Simulation summary

W3MoS7Te (space group P3m1, no. 156) | DFT-LDA | calculated lowest direct bandgap 0.965 eV
4H-ZnS (space group P63mc), -1% uniaxial strain along [1-100] | DFT (PBEsol) | strain energy 0.706 meV atom⁻¹ | axial stress under uniaxial loading (tensile positive) -0.936 GPa
ordered Hg0.5Zn0.5S (space group R3m, no. 160) | HSE06@PBE | calculated lowest direct bandgap 1.410 eV
2H-tungsten diselenide, +1.12% shear, axes [11-20] and [1-100] | GFN1-xTB (tight binding) (remark: doubtful) | CBM effective mass 0.57 m_e
Sr2Rh2Ni (space group Immm, no. 71) | r2SCAN meta-GGA | E_form -0.2 eV per atom
Hf5FeAg4 (space group P4/mmm, no. 123) | r2SCAN meta-GGA | calculated energy gap 0.0 eV
half-Heusler TiNiPb (space group F-43m, no. 216) | EAM (force field) | polycrystalline P-wave velocity 3.490 km/s | aggregate shear-wave velocity VS 0.975 km/s | ΘD (elastic) 117.9 K
Cu2BiBSe4 (space group Ama2, no. 40) | PET-OMat-S (machine-learned potential) | isotropic shear modulus μ (Hill approximation) 17.51 GPa | Hill-averaged Young's modulus 47.19 GPa | Poisson's ratio (Hill) 0.347 | polycrystalline P-wave velocity 3.505 km/s | aggregate shear-wave velocity VS 1.694 km/s | ΘD (elastic) 200.7 K